Computed values

| crystal | case | functional | remark | q$_{Bader}$(Cu) [e] | total spin magnetic moment [μ_B] |
|---|---|---|---|---|---|
| interstitial Cu in amorphous Si$_3$N$_4$ | charge -1 e, most stable site in each amorphous cell, cell-averaged | r²SCAN | a learned potential made the glass; the guest binds to a flaw of the glass in some cells | 0.44 | 0 |